## Ba2PtH4 (space group I4/mmm)
BLYP+D3(BJ)-ATM results
frequency of the lowest Γ-point optical mode (negative values denote imaginary frequencies): 63.57 cm-1
average high-frequency dielectric constant: 6.339
n_avg (long-wavelength limit, mean over directions): 2.518
birefringence (ne − no): -0.228

## HfTaPd10 (space group C2/m)
PET-OMat-S (machine-learned potential) results
frequency of the lowest Γ-point optical mode (negative values denote imaginary frequencies): 71.70 cm-1